orthorhombic gallium(III) telluride (Ga2Te3) in Imm2, #44; r2SCAN; ρ_calc: 5.37 g/cm3; decomposition energy (negative if stable): 10 meV/atom; cohesive energy: 2.89 eV atom⁻¹; vs experiment: Ga2Te3 (F-43m): cohesive energy = 3.04 eV per atom (heats of formation); Ga2Te3 (cubic, F-43m): density = 5.57 g/cm³ (298 K)
cubic Rh3PtH in Pm-3m, #221; r2SCAN; ρ_calc: 14.23 g/cm3; decomposition energy (negative if stable): 53 meV/atom; cohesive energy: 4.84 eV atom⁻¹; density of states at the Fermi level: 1.40 per eV per atom
rhombohedral Sr2Sb in R-3m, #166; vdW-DF3-opt2; ρ_calc: 3.48 g/cm3; decomposition energy (negative if stable): 234 meV/atom; density of states at the Fermi level: 1.30 per eV per atom
tetragonal RaTaO2N in P4/mmm, #123; r2SCAN+rVV10; ρ_calc: 10.64 g/cm3; decomposition energy (negative if stable): 54 meV/atom; cohesive energy: 6.64 eV atom⁻¹